monoclinic ZrSiC2 in #8
functional: GGA-PBEsol
⟨dNN⟩ (Zr site, 4-fold coordination): 2.154 angstrom

monoclinic Cd2Zr2P3Cl3 in #12
functional: PBE+D3(BJ)
⟨dNN⟩ (Zr site, 4-fold coordination): 2.545 angstrom

monoclinic Zr2SiN4 in #6
functional: GGA-PBEsol
⟨dNN⟩ (Zr site, 4-fold coordination): 2.040 angstrom

orthorhombic ZrTiN2Cl2 in #25
functional: PBE+D3(BJ)
remark: doubtful
⟨dNN⟩ (Zr site, 4-fold coordination): 2.113 angstrom

tetragonal SrAl2ZrO6 in #121
functional: GGA-PBEsol
remark: doubtful
⟨dNN⟩ (Zr site, 4-fold coordination): 2.121 angstrom

monoclinic Zr3Ge2SiN8 in #6
functional: r²SCAN
⟨dNN⟩ (Zr site, 4-fold coordination): 2.054 angstrom

monoclinic ZrSi5C5Sn in #8
functional: GGA-PBEsol
⟨dNN⟩ (Zr site, 4-fold coordination): 2.420 angstrom

monoclinic Zr3SiGe2O12 in #3
functional: GGA-PBE
⟨dNN⟩ (Zr site, 4-fold coordination): 1.961 angstrom